Relaxed structures from a DFT study of Zn at the coincidence interface of Cu(111) with O-terminated α-quartz SiO2(0001)

They can include metastable forms and reference structures, such as a clean host or a free molecule. Learned potentials proposed many of the starting structures, and made any amorphous part.

A periodic cell (Cu86O36Si15Zn), relaxed in r2SCAN with the first 21 atoms held:
138
Lattice="7.585 4.3792 0 -7.585 4.3792 0 0.9284 1.6236 25.1475" pbc="T T T"
Si -5.202 5.273 21.644
Si -0.145 5.273 21.644
Si 4.911 5.273 21.644
O -0.626 3.957 22.442
O 4.431 3.957 22.442
O 1.903 8.336 22.442
O -5.014 6.44 22.781
O 0.042 6.44 22.781
O 5.099 6.44 22.781
Cu -2.304 3.803 23.806
Cu 2.752 3.803 23.806
Cu 0.224 8.182 23.806
Cu 0.218 3.717 24.172
Cu -6.228 5.935 24.248
Cu -3.625 5.899 24.156
Cu -1.172 5.935 24.248
Cu 1.432 5.899 24.156
Cu 3.885 5.936 24.248
Cu 6.489 5.899 24.156
Cu -2.31 8.096 24.172
Cu 2.747 8.097 24.172
Cu -2.064 1.408 1.01
Cu 0.492 1.425 1.027
Cu -3.333 3.571 0.992
Cu 1.723 3.569 0.99
Cu -4.592 5.788 1.009
Cu -2.035 5.805 1.026
Cu 0.465 5.788 1.008
Cu 3.022 5.805 1.025
Cu -0.805 7.947 0.989
Cu -5.841 3.58 1.075
Cu -0.785 3.58 1.077
Cu 4.27 3.581 1.079
Cu -2.079 2.871 3.095
Cu 0.465 2.868 3.117
Cu 2.974 2.869 3.094
Cu -5.86 5.062 3.09
Cu -3.333 5.058 3.08
Cu -0.804 5.064 3.09
Cu 1.721 5.056 3.076
Cu 4.25 5.065 3.093
Cu 6.776 5.055 3.079
Cu 2.996 7.25 3.113
Cu -2.063 7.251 3.115
Cu 0.448 7.25 3.089
Cu 1.702 6.524 5.146
Cu -0.829 2.139 5.158
Cu 1.707 2.138 5.173
Cu -4.61 4.342 5.163
Cu -2.085 4.341 5.157
Cu 0.442 4.338 5.162
Cu 2.963 4.336 5.154
Cu 5.491 4.345 5.166
Cu -3.358 6.528 5.156
Cu -0.818 6.527 5.165
Cu 4.24 6.527 5.174
Cu 0.439 8.718 5.154
Cu 0.415 1.42 7.236
Cu -3.35 3.623 7.24
Cu -0.84 3.601 7.211
Cu 1.689 3.594 7.232
Cu 4.203 3.619 7.225
Cu -2.107 5.813 7.212
Cu 0.429 5.801 7.23
Cu 2.956 5.799 7.211
Cu -0.85 8.009 7.22
Cu 1.692 7.995 7.199
Cu -4.627 5.802 7.255
Cu 5.477 5.806 7.272
Cu -0.881 5.049 9.244
Cu 0.399 7.292 9.246
Cu 2.942 7.269 9.234
Cu 0.388 2.89 9.302
Cu 2.957 2.887 9.345
Cu -5.937 5.064 9.278
Cu -3.357 5.106 9.341
Cu 1.687 5.052 9.273
Cu 4.176 5.064 9.316
Cu -2.142 7.287 9.269
Cu -2.098 2.897 9.355
Cu 6.727 5.098 9.368
Cu 1.658 2.129 11.248
Cu -0.901 6.5 11.176
Cu -4.693 4.347 11.25
Cu 0.363 4.424 11.304
Cu 5.432 4.362 11.33
Cu 4.155 6.517 11.274
Cu 1.658 6.552 11.253
Cu -2.159 4.314 11.436
Cu 2.899 4.357 11.45
Cu 0.381 8.702 11.405
Cu -0.855 2.173 11.518
Cu -3.397 6.558 11.486
Zn 0.137 6.588 13.325
O -2.676 6.772 13.301
Cu 1.049 3.259 13.351
O -2.533 4.146 13.407
O 2.621 4.189 13.439
Cu 3.44 7.654 13.406
O -0.083 8.497 13.362
O -0.479 2.279 13.55
O 1.976 6.718 14.057
Si -2.508 5.521 14.274
Si 7.523 5.336 14.402
Si 2.538 5.297 14.608
O -0.945 5.686 14.927
O -6.15 5.636 15.018
O 3.999 5.594 15.203
O -3.567 5.312 15.505
O 1.439 4.797 15.708
O 6.541 5.041 15.657
Si -0.011 5.29 16.247
Si -5.047 5.385 16.183
Si 5.097 5.246 16.336
O -0.688 4.052 16.989
O 2.124 8.405 16.966
O 4.628 3.897 17.074
O 2.564 2.23 17.234
O 0.162 6.608 17.153
O 5.138 6.487 17.362
Si 1.082 7.67 17.978
Si -1.554 3.236 18.087
Si 3.531 3.229 18.062
O 2.588 4.358 18.717
O 0.09 8.744 18.67
O -2.542 4.281 18.799
O -0.551 2.523 19.127
O 1.935 6.882 19.095
O -3.217 6.813 19.181
Si 2.398 5.519 19.833
Si 7.468 5.501 19.817
Si -2.68 5.469 19.888
O -6.278 5.747 20.534
O -1.24 5.758 20.547
O 3.811 5.774 20.562
O 1.274 5.048 20.888
O 6.327 5.037 20.863
O -3.755 4.994 20.982

A slab (Cu86O36Si15Zn), relaxed in r2SCAN with the first 21 atoms held:
138
Lattice="7.585 4.3792 0 -7.585 4.3792 0 0 0 38.24" pbc="T T F"
Si -5.202 5.273 15.037
Si -0.145 5.273 15.037
Si 4.911 5.273 15.037
O -5.682 3.957 15.834
O -0.626 3.957 15.834
O 4.431 3.957 15.834
O -2.486 2.061 16.173
O 2.571 2.061 16.173
O 0.042 6.44 16.173
Cu -2.304 3.803 17.198
Cu 2.752 3.803 17.198
Cu 0.224 8.182 17.198
Cu -1.096 1.52 17.548
Cu -3.625 5.899 17.548
Cu 1.432 5.899 17.548
Cu 1.357 1.556 17.64
Cu -4.838 3.718 17.564
Cu 0.218 3.717 17.564
Cu 5.275 3.717 17.564
Cu -1.172 5.935 17.64
Cu 3.885 5.936 17.64
O -0.528 1.841 6.501
O -3.058 6.238 6.508
O 2.001 6.222 6.503
O -0.761 3.022 7.574
O 4.309 3.031 7.594
O 1.767 7.403 7.577
Si -0.221 1.568 8.066
Si -2.747 5.947 8.069
Si 2.308 5.949 8.067
O 1.271 1.403 8.599
O -1.255 5.77 8.598
O 3.801 5.787 8.6
O -3.755 5.07 8.973
O 1.305 5.071 8.975
O 6.36 5.071 8.974
Si -5.202 5.306 9.664
Si -0.143 5.303 9.665
Si 4.911 5.307 9.664
O -5.662 3.917 10.355
O -0.599 3.914 10.359
O 4.451 3.919 10.355
O -2.515 2.098 10.775
O 2.541 2.097 10.775
O 0.011 6.477 10.773
Si -1.568 3.215 11.456
Si 3.488 3.216 11.454
Si 0.959 7.595 11.453
O -2.507 4.342 12.13
O 2.549 4.341 12.131
O 0.021 8.72 12.131
O -0.625 2.505 12.561
O -3.152 6.885 12.558
O 1.904 6.884 12.557
Si -0.14 1.124 13.244
Si -2.668 5.505 13.243
Si 2.389 5.505 13.243
O -1.239 5.76 13.95
O 3.818 5.761 13.949
O 1.289 1.38 13.95
O -3.767 5.027 14.326
O 1.29 5.027 14.327
O 6.346 5.025 14.328
Cu 0.138 0.81 19.53
Cu -2.39 5.19 19.532
Cu 2.666 5.188 19.53
Cu -3.618 3.046 19.562
Cu -1.117 3.028 19.55
Cu 1.437 3.045 19.562
Cu 3.94 3.026 19.551
Cu -4.899 5.201 19.615
Cu 0.159 5.2 19.616
Cu 5.213 5.199 19.614
Cu -1.09 7.425 19.563
Cu 1.41 7.407 19.55
Cu -2.374 2.299 21.627
Cu 0.152 2.293 21.619
Cu 2.682 2.3 21.627
Cu -6.179 4.485 21.627
Cu -3.632 4.486 21.645
Cu -1.121 4.485 21.631
Cu 1.426 4.484 21.649
Cu 3.935 4.483 21.632
Cu 6.48 4.488 21.649
Cu -2.373 6.673 21.619
Cu 0.153 6.679 21.627
Cu 2.682 6.672 21.614
Cu -1.11 1.573 23.701
Cu 1.42 1.569 23.691
Cu -4.902 3.758 23.683
Cu -2.369 3.758 23.702
Cu 0.155 3.758 23.693
Cu 2.687 3.754 23.709
Cu 5.212 3.757 23.693
Cu -1.105 5.949 23.7
Cu 3.949 5.947 23.691
Cu -3.634 5.951 23.694
Cu 1.421 5.95 23.694
Cu 0.158 8.136 23.702
Cu 0.154 0.842 25.761
Cu -3.636 3.028 25.75
Cu -1.109 3.03 25.767
Cu 1.417 3.025 25.764
Cu 3.949 3.027 25.768
Cu -4.901 5.22 25.751
Cu -2.369 5.222 25.764
Cu 0.16 5.219 25.768
Cu 2.685 5.217 25.761
Cu 5.208 5.219 25.765
Cu -1.107 7.411 25.766
Cu 1.422 7.409 25.753
Cu -2.366 2.303 27.835
Cu 0.157 2.304 27.827
Cu 2.689 2.305 27.834
Cu -6.162 4.493 27.808
Cu -3.627 4.494 27.806
Cu -1.101 4.497 27.825
Cu 1.428 4.488 27.825
Cu 3.952 4.489 27.828
Cu 6.48 4.496 27.825
Cu -2.361 6.682 27.825
Cu 0.161 6.682 27.834
Cu 2.689 6.68 27.809
Cu -4.896 3.765 29.806
Cu -1.083 1.562 29.902
Cu 1.414 1.614 29.88
Cu -2.332 3.739 29.887
Cu 0.165 3.756 29.874
Cu 2.689 3.788 29.904
Cu 5.213 3.772 29.875
Cu 1.403 5.928 29.886
Cu 3.982 5.925 29.881
Cu -3.635 5.997 29.882
Cu 0.127 8.137 29.889
Zn -1.129 5.938 30.066
Cu -6.102 4.482 31.75
Cu -3.663 4.482 31.749
Cu 2.704 6.746 31.749

A slab (Cu86O36Si15Zn), relaxed in r2SCAN with the first 21 atoms held:
138
Lattice="7.585 4.3792 0 -7.585 4.3792 0 0 0 38.24" pbc="T T F"
Si -5.202 5.273 15.037
Si -0.145 5.273 15.037
Si 4.911 5.273 15.037
O -5.682 3.957 15.834
O -0.626 3.957 15.834
O 4.431 3.957 15.834
O -2.486 2.061 16.173
O 2.571 2.061 16.173
O 0.042 6.44 16.173
Cu -2.304 3.803 17.198
Cu 2.752 3.803 17.198
Cu 0.224 8.182 17.198
Cu -1.096 1.52 17.548
Cu -3.625 5.899 17.548
Cu 1.432 5.899 17.548
Cu 1.357 1.556 17.64
Cu -4.838 3.718 17.564
Cu 0.218 3.717 17.564
Cu 5.275 3.717 17.564
Cu -1.172 5.935 17.64
Cu 3.885 5.936 17.64
O -0.528 1.844 6.502
O -3.056 6.231 6.505
O 2 6.225 6.503
O -0.758 3.024 7.578
O 4.3 3.028 7.585
O 1.769 7.403 7.58
Si -0.221 1.567 8.066
Si -2.749 5.948 8.068
Si 2.307 5.947 8.067
O 1.271 1.401 8.598
O -1.257 5.777 8.598
O 3.8 5.782 8.6
O -3.754 5.07 8.973
O 1.303 5.07 8.974
O 6.359 5.07 8.973
Si -5.202 5.305 9.663
Si -0.145 5.304 9.664
Si 4.911 5.306 9.664
O -5.661 3.917 10.356
O -0.603 3.916 10.357
O 4.452 3.917 10.356
O -2.515 2.097 10.774
O 2.541 2.098 10.774
O 0.012 6.477 10.773
Si -1.568 3.215 11.455
Si 3.488 3.215 11.454
Si 0.959 7.594 11.454
O -2.507 4.34 12.131
O 2.549 4.339 12.132
O 0.021 8.719 12.132
O -0.624 2.504 12.559
O -3.152 6.883 12.557
O 1.904 6.883 12.557
Si -0.14 1.124 13.243
Si -2.668 5.504 13.243
Si 2.389 5.504 13.243
O 1.289 1.38 13.95
O -1.239 5.76 13.95
O 3.817 5.76 13.95
O -3.767 5.027 14.327
O 1.29 5.026 14.328
O 6.346 5.026 14.327
Cu 0.136 0.811 19.531
Cu -1.118 3.029 19.55
Cu -2.39 5.189 19.532
Cu 2.665 5.187 19.529
Cu 1.409 7.407 19.549
Cu -3.619 3.047 19.56
Cu 1.438 3.044 19.563
Cu 3.939 3.025 19.55
Cu -4.9 5.2 19.615
Cu 0.158 5.2 19.616
Cu 5.214 5.199 19.612
Cu -1.091 7.425 19.563
Cu -2.377 2.299 21.62
Cu 0.152 2.294 21.619
Cu 2.682 2.297 21.629
Cu -6.182 4.484 21.628
Cu -3.632 4.486 21.646
Cu -1.119 4.485 21.634
Cu 1.424 4.482 21.65
Cu 3.934 4.481 21.627
Cu 6.478 4.487 21.648
Cu -2.374 6.67 21.619
Cu 0.152 6.678 21.628
Cu 2.68 6.669 21.61
Cu -1.115 1.576 23.692
Cu 1.416 1.57 23.692
Cu 2.687 3.749 23.707
Cu -4.907 3.755 23.677
Cu -2.369 3.755 23.698
Cu 0.155 3.758 23.702
Cu 5.209 3.753 23.692
Cu -3.634 5.949 23.697
Cu -1.105 5.948 23.705
Cu 1.419 5.947 23.692
Cu 3.947 5.944 23.682
Cu 0.151 8.135 23.703
Cu 0.142 0.847 25.748
Cu -3.639 3.026 25.736
Cu -4.903 5.216 25.744
Cu 2.682 5.211 25.749
Cu 1.412 7.406 25.747
Cu -1.109 3.033 25.771
Cu 1.421 3.027 25.778
Cu 3.951 3.018 25.775
Cu -2.367 5.217 25.762
Cu 0.161 5.22 25.785
Cu 5.207 5.216 25.753
Cu -1.113 7.408 25.778
Cu -2.37 2.301 27.812
Cu 0.159 2.305 27.83
Cu 2.69 2.284 27.84
Cu -6.187 4.501 27.778
Cu -3.624 4.489 27.797
Cu -1.106 4.488 27.841
Cu 1.435 4.497 27.849
Cu 3.955 4.476 27.808
Cu 6.472 4.493 27.832
Cu -2.37 6.669 27.848
Cu 2.678 6.675 27.777
Cu 0.162 6.692 27.853
Cu -4.915 3.776 29.737
Cu 3.916 5.925 29.796
Cu -1.072 1.578 29.883
Cu 1.415 1.594 29.892
Cu 2.687 3.75 29.887
Cu 5.211 3.729 29.898
Cu -2.361 3.754 29.914
Cu 0.166 3.774 29.874
Cu -3.642 5.93 29.917
Cu -1.109 5.939 29.886
Cu 1.418 5.969 29.922
Cu 0.125 8.146 29.921
Cu -3.933 2.962 31.718
Cu -5.948 4.389 31.718
Zn 5.109 5.336 31.783

A slab (Cu87O36Si15), relaxed in r2SCAN with the first 21 atoms held:
138
Lattice="7.585 4.3792 0 -7.585 4.3792 0 0 0 38.24" pbc="T T F"
Si -5.202 5.273 15.037
Si -0.145 5.273 15.037
Si 4.911 5.273 15.037
O -5.682 3.957 15.834
O -0.626 3.957 15.834
O 4.431 3.957 15.834
O -2.486 2.061 16.173
O 2.571 2.061 16.173
O 0.042 6.44 16.173
Cu -2.304 3.803 17.198
Cu 2.752 3.803 17.198
Cu 0.224 8.182 17.198
Cu -1.096 1.52 17.548
Cu -3.625 5.899 17.548
Cu 1.432 5.899 17.548
Cu 1.357 1.556 17.64
Cu -4.838 3.718 17.564
Cu 0.218 3.717 17.564
Cu 5.275 3.717 17.564
Cu -1.172 5.935 17.64
Cu 3.885 5.936 17.64
O -0.529 1.84 6.511
O -3.058 6.221 6.512
O 1.999 6.22 6.511
O -0.757 3.02 7.586
O 4.299 3.021 7.589
O 1.77 7.399 7.587
Si -0.219 1.565 8.075
Si -2.747 5.944 8.075
Si 2.309 5.944 8.075
O 1.274 1.399 8.604
O -1.254 5.777 8.604
O 3.803 5.778 8.604
O -3.751 5.067 8.983
O 1.306 5.068 8.984
O 6.363 5.068 8.984
Si -5.2 5.302 9.67
Si -0.144 5.303 9.67
Si 4.913 5.303 9.671
O -5.661 3.914 10.361
O -0.604 3.914 10.361
O 4.453 3.914 10.361
O -2.517 2.095 10.781
O 2.54 2.095 10.78
O 0.011 6.474 10.78
Si -1.57 3.214 11.458
Si 3.486 3.214 11.458
Si 0.958 7.593 11.458
O -2.509 4.341 12.133
O 2.547 4.34 12.132
O 0.019 8.72 12.133
O -0.625 2.505 12.563
O -3.153 6.885 12.562
O 1.903 6.884 12.562
Si -0.14 1.125 13.245
Si -2.668 5.504 13.245
Si 2.388 5.504 13.245
O 1.29 1.38 13.95
O -1.238 5.76 13.949
O 3.818 5.76 13.949
O -3.766 5.026 14.329
O 1.29 5.025 14.329
O 6.346 5.025 14.329
Cu 0.136 0.811 19.531
Cu -2.39 5.189 19.532
Cu 2.666 5.188 19.529
Cu 1.409 7.406 19.549
Cu -3.619 3.046 19.56
Cu -1.117 3.027 19.551
Cu 1.438 3.044 19.563
Cu 3.94 3.025 19.55
Cu -4.899 5.2 19.614
Cu 0.158 5.199 19.615
Cu 5.214 5.199 19.613
Cu -1.092 7.424 19.563
Cu -2.377 2.299 21.621
Cu 0.153 2.293 21.621
Cu 2.683 2.296 21.628
Cu -6.182 4.484 21.627
Cu -3.632 4.484 21.646
Cu -1.119 4.484 21.634
Cu 3.934 4.48 21.628
Cu 6.479 4.486 21.649
Cu -2.373 6.669 21.622
Cu 0.151 6.677 21.628
Cu 2.679 6.669 21.613
Cu 1.425 4.482 21.65
Cu -1.114 1.575 23.691
Cu 1.42 1.568 23.695
Cu 2.687 3.747 23.707
Cu -4.908 3.755 23.678
Cu -2.368 3.755 23.699
Cu 0.157 3.757 23.702
Cu 5.209 3.752 23.692
Cu -3.634 5.945 23.698
Cu -1.103 5.944 23.708
Cu 1.416 5.946 23.694
Cu 3.947 5.943 23.682
Cu 0.153 8.133 23.703
Cu 0.146 0.846 25.745
Cu -3.639 3.027 25.733
Cu 2.682 5.21 25.746
Cu 5.208 5.215 25.749
Cu -1.105 3.033 25.769
Cu 1.423 3.026 25.783
Cu 3.953 3.014 25.773
Cu -4.9 5.214 25.754
Cu -2.364 5.215 25.769
Cu 0.162 5.216 25.794
Cu -1.11 7.406 25.776
Cu 1.414 7.404 25.751
Cu -2.37 2.302 27.802
Cu 0.16 2.303 27.834
Cu 2.691 2.282 27.846
Cu -6.187 4.499 27.781
Cu -3.617 4.484 27.805
Cu 3.954 4.473 27.799
Cu 6.471 4.494 27.826
Cu 2.684 6.67 27.78
Cu -1.108 4.481 27.854
Cu 1.439 4.498 27.858
Cu -2.366 6.672 27.851
Cu 0.163 6.688 27.855
Cu -4.914 3.777 29.735
Cu 3.923 5.91 29.791
Cu -1.067 1.585 29.874
Cu 1.418 1.588 29.902
Cu -2.363 3.733 29.942
Cu 2.69 3.747 29.892
Cu 5.205 3.735 29.899
Cu 0.171 3.777 29.881
Cu -3.636 5.927 29.913
Cu -1.111 5.935 29.889
Cu 1.422 5.976 29.935
Cu 0.112 8.145 29.914
Cu -3.961 2.915 31.709
Cu -5.975 4.339 31.718
Cu 5.16 5.393 31.715

A slab (Cu87O36Si15Zn), relaxed in r2SCAN with the first 21 atoms held:
139
Lattice="7.585 4.3792 0 -7.585 4.3792 0 0 0 38.24" pbc="T T F"
Si -5.202 5.273 15.037
Si -0.145 5.273 15.037
Si 4.911 5.273 15.037
O -5.682 3.957 15.834
O -0.626 3.957 15.834
O 4.431 3.957 15.834
O -2.486 2.061 16.173
O 2.571 2.061 16.173
O 0.042 6.44 16.173
Cu -2.304 3.803 17.198
Cu 2.752 3.803 17.198
Cu 0.224 8.182 17.198
Cu -1.096 1.52 17.548
Cu -3.625 5.899 17.548
Cu 1.432 5.899 17.548
Cu 1.357 1.556 17.64
Cu -4.838 3.718 17.564
Cu 0.218 3.717 17.564
Cu 5.275 3.717 17.564
Cu -1.172 5.935 17.64
Cu 3.885 5.936 17.64
O -0.529 1.843 6.513
O -3.055 6.22 6.512
O 2 6.22 6.512
O -0.757 3.021 7.59
O 4.301 3.02 7.588
O 1.772 7.399 7.588
Si -0.218 1.565 8.076
Si -2.746 5.943 8.076
Si 2.31 5.943 8.076
O 1.275 1.398 8.605
O -1.253 5.777 8.607
O 3.804 5.777 8.605
O -3.75 5.066 8.984
O 1.307 5.066 8.985
O 6.364 5.066 8.985
Si -5.2 5.302 9.671
Si -0.142 5.301 9.672
Si 4.914 5.302 9.671
O -5.66 3.913 10.361
O -0.602 3.912 10.362
O 4.454 3.913 10.361
O -2.517 2.095 10.781
O 2.54 2.094 10.781
O 0.013 6.473 10.782
Si -1.57 3.214 11.459
Si 3.487 3.214 11.459
Si 0.959 7.593 11.459
O -2.508 4.341 12.132
O 2.548 4.341 12.132
O 0.019 8.719 12.132
O -0.626 2.505 12.564
O -3.153 6.885 12.563
O 1.904 6.885 12.563
Si -0.14 1.124 13.245
Si -2.668 5.504 13.245
Si 2.389 5.504 13.245
O 1.29 1.38 13.949
O -1.238 5.76 13.949
O 3.819 5.76 13.949
O -3.767 5.025 14.328
O 1.29 5.025 14.328
O 6.347 5.025 14.329
Cu 0.137 0.809 19.53
Cu -2.391 5.189 19.53
Cu 2.665 5.189 19.53
Cu 1.409 7.407 19.549
Cu -3.62 3.044 19.564
Cu -1.119 3.028 19.552
Cu 1.437 3.046 19.561
Cu 3.939 3.025 19.553
Cu -4.901 5.201 19.616
Cu 0.157 5.199 19.616
Cu 5.213 5.2 19.613
Cu -1.092 7.424 19.564
Cu -2.378 2.297 21.63
Cu 0.151 2.292 21.618
Cu 2.678 2.299 21.63
Cu -6.182 4.483 21.628
Cu -3.634 4.486 21.645
Cu -1.124 4.484 21.631
Cu 1.423 4.484 21.649
Cu 3.933 4.483 21.631
Cu 6.478 4.486 21.648
Cu -2.377 6.67 21.619
Cu 0.151 6.678 21.625
Cu 2.678 6.671 21.616
Cu -1.112 1.572 23.703
Cu 1.416 1.566 23.693
Cu -4.904 3.757 23.685
Cu -2.373 3.756 23.705
Cu 0.151 3.757 23.692
Cu 2.684 3.753 23.711
Cu 5.208 3.756 23.692
Cu -3.639 5.95 23.698
Cu -1.107 5.949 23.694
Cu 1.416 5.948 23.695
Cu 3.943 5.946 23.694
Cu 0.153 8.134 23.702
Cu 0.149 0.839 25.765
Cu -3.641 3.028 25.756
Cu -1.112 3.032 25.773
Cu 1.413 3.021 25.761
Cu 3.948 3.026 25.774
Cu -4.905 5.218 25.756
Cu -2.367 5.224 25.756
Cu 0.153 5.216 25.765
Cu 2.679 5.216 25.766
Cu 5.201 5.219 25.762
Cu -1.113 7.409 25.764
Cu 1.417 7.407 25.751
Cu -2.374 2.303 27.834
Cu 0.153 2.301 27.836
Cu 2.684 2.3 27.834
Cu -6.166 4.489 27.815
Cu -3.621 4.5 27.794
Cu -1.105 4.498 27.838
Cu 1.419 4.475 27.818
Cu 3.947 4.489 27.837
Cu 6.463 4.498 27.817
Cu -2.364 6.68 27.837
Cu 0.155 6.68 27.827
Cu 2.682 6.68 27.816
Cu -4.879 3.777 29.803
Cu -1.101 1.578 29.902
Cu 1.414 1.608 29.895
Cu -2.346 3.744 29.89
Cu 0.153 3.759 29.893
Cu 2.692 3.768 29.903
Cu 5.209 3.763 29.894
Cu -1.15 5.928 29.934
Cu 1.421 5.889 29.853
Cu 3.975 5.93 29.897
Cu -3.639 5.986 29.885
Cu 0.102 8.176 29.853
Cu -6.137 4.456 31.789
Cu -3.686 4.471 31.766
Zn 0.18 6.703 31.826
Cu 2.664 6.733 31.788

A slab (Cu86O36Si15Zn), relaxed in r2SCAN with the first 21 atoms held:
138
Lattice="7.585 4.3792 0 -7.585 4.3792 0 0 0 38.24" pbc="T T F"
Si -5.202 5.273 15.037
Si -0.145 5.273 15.037
Si 4.911 5.273 15.037
O -5.682 3.957 15.834
O -0.626 3.957 15.834
O 4.431 3.957 15.834
O -2.486 2.061 16.173
O 2.571 2.061 16.173
O 0.042 6.44 16.173
Cu -2.304 3.803 17.198
Cu 2.752 3.803 17.198
Cu 0.224 8.182 17.198
Cu -1.096 1.52 17.548
Cu -3.625 5.899 17.548
Cu 1.432 5.899 17.548
Cu 1.357 1.556 17.64
Cu -4.838 3.718 17.564
Cu 0.218 3.717 17.564
Cu 5.275 3.717 17.564
Cu -1.172 5.935 17.64
Cu 3.885 5.936 17.64
O -0.529 1.847 6.503
O -3.056 6.23 6.505
O 2 6.224 6.503
O -0.758 3.025 7.58
O 4.303 3.026 7.585
O 1.77 7.403 7.579
Si -0.221 1.568 8.067
Si -2.748 5.946 8.068
Si 2.308 5.947 8.067
O 1.272 1.4 8.598
O -1.256 5.775 8.598
O 3.8 5.782 8.599
O -3.754 5.069 8.973
O 1.304 5.07 8.974
O 6.36 5.07 8.974
Si -5.202 5.305 9.664
Si -0.144 5.304 9.665
Si 4.912 5.306 9.664
O -5.66 3.917 10.356
O -0.601 3.915 10.358
O 4.452 3.917 10.356
O -2.515 2.098 10.774
O 2.541 2.097 10.773
O 0.012 6.477 10.773
Si -1.568 3.215 11.455
Si 3.488 3.215 11.454
Si 0.959 7.594 11.454
O -2.507 4.34 12.131
O 2.549 4.34 12.131
O 0.021 8.719 12.132
O -0.625 2.504 12.56
O -3.153 6.884 12.558
O 1.904 6.883 12.558
Si -0.14 1.124 13.244
Si -2.668 5.504 13.243
Si 2.389 5.504 13.243
O -1.239 5.76 13.95
O 3.818 5.76 13.949
O 1.289 1.38 13.95
O -3.767 5.026 14.327
O 1.29 5.026 14.327
O 6.346 5.025 14.328
Cu 0.137 0.809 19.53
Cu 3.939 3.025 19.549
Cu -2.39 5.187 19.53
Cu 2.666 5.187 19.53
Cu -3.619 3.044 19.562
Cu -1.118 3.025 19.551
Cu 1.437 3.043 19.564
Cu -4.899 5.199 19.615
Cu 0.158 5.199 19.615
Cu 5.215 5.198 19.613
Cu -1.091 7.423 19.563
Cu 1.411 7.404 19.55
Cu -2.376 2.296 21.623
Cu 0.153 2.289 21.619
Cu 2.683 2.296 21.631
Cu -6.18 4.481 21.626
Cu -3.631 4.483 21.647
Cu -1.121 4.481 21.631
Cu 1.425 4.481 21.649
Cu 3.935 4.481 21.628
Cu 6.481 4.484 21.648
Cu -2.374 6.668 21.617
Cu 0.153 6.675 21.629
Cu 2.682 6.668 21.616
Cu -1.113 1.569 23.692
Cu 1.421 1.564 23.693
Cu 2.688 3.75 23.709
Cu -4.903 3.753 23.682
Cu -2.369 3.751 23.701
Cu 0.154 3.752 23.693
Cu 5.21 3.752 23.688
Cu -3.633 5.946 23.698
Cu -1.107 5.942 23.7
Cu 1.421 5.944 23.695
Cu 3.949 5.942 23.691
Cu 0.157 8.129 23.703
Cu 0.15 0.839 25.747
Cu -3.638 3.024 25.748
Cu -1.108 3.024 25.767
Cu 1.42 3.022 25.767
Cu 3.953 3.021 25.773
Cu -4.896 5.212 25.755
Cu -2.37 5.211 25.767
Cu 0.16 5.211 25.768
Cu 2.685 5.213 25.764
Cu 5.211 5.211 25.758
Cu -1.11 7.404 25.764
Cu 1.422 7.401 25.753
Cu -2.369 2.291 27.818
Cu 0.16 2.295 27.824
Cu 2.688 2.292 27.828
Cu -6.171 4.492 27.79
Cu -3.626 4.481 27.826
Cu -1.1 4.48 27.826
Cu 1.426 4.486 27.841
Cu 3.955 4.48 27.819
Cu 6.481 4.49 27.827
Cu -2.364 6.672 27.831
Cu 0.168 6.675 27.822
Cu 2.688 6.68 27.816
Cu -4.893 3.792 29.826
Cu 3.942 5.899 29.847
Cu -1.048 1.545 29.902
Cu 1.434 1.596 29.876
Cu 5.214 3.748 29.878
Cu -2.349 3.764 29.884
Cu 0.153 3.756 29.889
Cu 2.682 3.754 29.888
Cu -1.113 5.938 29.866
Cu 1.403 5.938 29.908
Cu -3.629 5.957 29.881
Cu 0.131 8.11 29.861
Cu -6.182 4.426 31.725
Zn -2.38 2.17 31.81
Cu 2.769 6.796 31.765
